Calculated properties

PBEsol predicts that the band of the bend of NH bonded to Hf and Si (the higher in wavenumber of 2 such; one mode per cell) at the reacting site after the step N-H* + HfCl4 → N-HfCl3* + HCl on Si(100)-(2×1) with coadsorbed NH2 and H (one pair per dimer, all NH2 along one edge of the dimer row) (1.2 nm² surface cell) (remark: not checked against measurements; the product may have lower forms) has an IR intensity per cell from the dynamic dipole normal to the surface of 29 km/mol.
PBEsol predicts that the band of the bend of CH bonded to two C and Hf (mixed with the C-C stretch of CH bonded to two C and Hf; the highest in wavenumber of 6 such; 2 modes per cell) at the reacting site after the step O-H* + HfCp(NMe2)3 → O-Hf(C5H5)(NMe2)2* + HNMe2 on α-cristobalite SiO2(101) with 4.9 single silanols per nm² (1.6 nm² cell) (remark: not checked against measurements; the product may have lower forms) has an IR intensity per cell from the dynamic dipole normal to the surface of 2.1 km/mol.